{"compound": "hydroxyl-covered monoclinic ZrO2(-111) with a bridging OH density of 4.5 × 10¹⁴ cm⁻²", "system": "C atom (bonded to O and Co; one of 2 alike) of intact adsorbed CoCp(CO)2, adsorbed at an areal density of 0.75/nm²", "method": "r²SCAN on r²SCAN+rVV10 geometries", "ground-state Bader charge of C [e]": 0.95}
{"compound": "4H-SiC", "system": "H_{i}–Al_{Si} center, 4H polytype, charge 0, on the Si site with 4 C at 1.88 to 1.89 Å, atom: C with 3 Si at 1.85 to 1.87 Å and 1 Al at 1.90 Å, 1.9 Å from the defect", "method": "r2SCAN meta-GGA", "ground-state Bader charge of C [e]": -2.80, "change in C Bader charge relative to the perfect crystal [e]": -0.07}
{"compound": "TiN(111), with a full layer of NH in the places of the next N", "system": "C atom (in C9H21O3Ti; bonded to 3 H and C; one of 6 alike) of the adsorbed product of the step N-H* + Ti(OiPr)4 → N-Ti(OiPr)3* + iPrOH, coverage 1.08 per nm²", "method": "r²SCAN on r²SCAN+rVV10 geometries", "remark": "an idealized termination; the product may have lower forms", "ground-state Bader charge of C [e]": -0.04, "range of initial-state C 1s core-level shifts among like atoms (max − min) [eV]": 0.13}
{"compound": "bare GaAs(110)", "system": "C atom (bonded to 3 H and Al, and to Ga of the surface) of intact adsorbed AlMe3, coverage 0.74 per nm²", "method": "r²SCAN on r²SCAN+rVV10 geometries", "ground-state Bader charge of C [e]": -0.61, "Q_Bader of C (final state, incl. core-hole charge) [e]": -1.37, "ΔN_Bader of the adsorbate (core-hole state minus ground state, overestimates charge transfer)": 0.37}
{"compound": "bare monoclinic HfO2(001)", "system": "C atom (bonded to 3 H and C; one of 2 alike) of intact adsorbed AlMe2(OiPr), coverage 0.95 per nm²", "method": "r²SCAN on r²SCAN+rVV10 geometries", "remark": "the surface is metastable, as it has a lower form; at best metastable, as a reacted form is lower; a bond of the surface opens", "ground-state Bader charge of C [e]": -0.01, "Q_Bader of C (final state, incl. core-hole charge) [e]": -1.11, "ΔN_Bader of the adsorbate (core-hole state minus ground state, overestimates charge transfer)": 0.11, "range of initial-state C 1s core-level shifts among like atoms (max − min) [eV]": 0.20}
{"compound": "Cu(100) (clean surface)", "system": "C atom (bonded to O and 2 C, and to Cu of the surface; C-O 1.44 Å, C-C 1.47 to 1.51 Å, C-surface Cu 2.00 Å) of intact adsorbed hexafluoroacetylacetone (enol), adsorbed at an areal density of 0.99/nm²", "method": "r²SCAN on r²SCAN+rVV10 geometries", "ground-state Bader charge of C [e]": 0.35, "Q_Bader of C (final state, incl. core-hole charge) [e]": -0.53, "ΔN_Bader of the adsorbate (core-hole state minus ground state, overestimates charge transfer)": 0.74}
{"compound": "bare AlN(10-10)", "system": "C atom (in C4F3; bonded to F and C, and to N of the surface) of reacted hexafluorobutadiene (split into 3 × F (on Al) and C4F3 (on Al and N)), coverage 1.08 per nm²", "method": "r²SCAN on r²SCAN+rVV10 geometries", "remark": "other products may be lower", "ground-state Bader charge of C [e]": 1.49}
{"compound": "bare non-crystalline Al2O3", "system": "C atom (in C2H5S; bonded to 2 H, C and S) of reacted EtSH (split into C2H5S (on Al) and H (on O)), adsorbed at an areal density of 0.90/nm²", "method": "r²SCAN on r²SCAN+rVV10 geometries", "remark": "one small patch, and a learned potential made the glass; other products may be lower", "ground-state Bader charge of C [e]": -0.08, "Q_Bader of C (final state, incl. core-hole charge) [e]": -1.08, "ΔN_Bader of the adsorbate (core-hole state minus ground state, overestimates charge transfer)": 0.11}
{"compound": "hydroxylated hexagonal La2O3(0001), with 10.0 OH per nm²", "system": "C atom (bonded to 3 H and C; one of 2 alike) of intact adsorbed acetylacetone (enol), coverage 0.83 per nm²", "method": "r²SCAN on r²SCAN+rVV10 geometries", "remark": "one of several forms of this termination; the surface is metastable, as it has a lower form; at best metastable, as a reacted form is lower; a bond of the surface opens", "ground-state Bader charge of C [e]": 0.03, "range of initial-state C 1s core-level shifts among like atoms (max − min) [eV]": 0.34}
{"compound": "trimethylsilylated α-cristobalite SiO2(101) (2.4 OSiMe3/nm², 2.4 OH/nm²)", "system": "C atom (in a molecule with no bond to the surface; bonded to H, O and C) of intact adsorbed butanal, adsorbed at an areal density of 0.61/nm²", "method": "r²SCAN on r²SCAN+rVV10 geometries", "remark": "one of several forms of this termination; at best metastable, as a reacted form is lower", "ground-state Bader charge of C [e]": 0.98}
{"compound": "pristine In0.5Ga0.5As(110)", "system": "C atom (bonded to O, and to Ga of the surface) of intact adsorbed CO, adsorbed at an areal density of 0.69/nm²", "method": "r²SCAN on r²SCAN+rVV10 geometries", "remark": "the alloy is an ordered stand-in", "ground-state Bader charge of C [e]": 1.06}
{"compound": "W(110) (clean surface)", "system": "C atom (bonded to 2 H, N and C; one of 3 alike) of intact adsorbed Hf(NEtMe)4, adsorbed at an areal density of 0.67/nm²", "method": "r²SCAN on r²SCAN+rVV10 geometries", "ground-state Bader charge of C [e]": 0.28, "Q_Bader of C (final state, incl. core-hole charge) [e]": -0.78, "ΔN_Bader of the adsorbate (core-hole state minus ground state, overestimates charge transfer)": 0.58, "range of initial-state C 1s core-level shifts among like atoms (max − min) [eV]": 0.31}
{"compound": "Pt(111) (clean surface)", "system": "C atom (in CH3; bonded to 3 H, and to Pt of the surface) of the adsorbed product of the step OMe* → O* + CH3* (earlier: OMe is adsorbed alone), adsorbed at an areal density of 0.94/nm²", "method": "r²SCAN on r²SCAN+rVV10 geometries", "remark": "the program warned about the relaxation's electronic state; the product may have lower forms", "ground-state Bader charge of C [e]": -0.15, "Q_Bader of C (final state, incl. core-hole charge) [e]": -1.04, "ΔN_Bader of the adsorbate (core-hole state minus ground state, overestimates charge transfer)": 0.77}
{"compound": "β-Si3N4(0001) with 6.0 NH2 and 6.0 NH per nm²", "system": "C atom (in a molecule with no bond to the surface; bonded to 3 H and C; one of 2 alike) of intact adsorbed Hf(MeCp)2Me(OMe), coverage 0.67 per nm²", "method": "r²SCAN on r²SCAN+rVV10 geometries", "ground-state Bader charge of C [e]": 0.04, "Q_Bader of C (final state, incl. core-hole charge) [e]": -1.13, "ΔN_Bader of the adsorbate (core-hole state minus ground state, overestimates charge transfer)": 0.06, "range of initial-state C 1s core-level shifts among like atoms (max − min) [eV]": 0.13}
{"compound": "gaseous dicobalt octacarbonyl (Co2(CO)8)", "system": "C atom (bonded to O and Co; one of 6 alike), isolated, in vacuum", "method": "r²SCAN on r²SCAN+rVV10 geometries", "ground-state Bader charge of C [e]": 1.01, "Q_Bader of C (final state, incl. core-hole charge) [e]": 0.47, "range of initial-state C 1s core-level shifts among like atoms (max − min) [eV]": 0.22}
{"compound": "hydroxylated (0001) surface of wurtzite ZnO with 5.6 bridging OH groups per nm²", "system": "C atom (in C4H9O; bonded to O and 3 C) of the adsorbed product of the step OH* + tBuOH → OtBu* + H2O, adsorbed at an areal density of 0.92/nm²", "method": "r²SCAN on r²SCAN+rVV10 geometries", "remark": "the slab has an unscreened polarization field; the product may have lower forms", "ground-state Bader charge of C [e]": 0.61, "Q_Bader of C (final state, incl. core-hole charge) [e]": -0.52, "ΔN_Bader of the adsorbate (core-hole state minus ground state, overestimates charge transfer)": 0.18}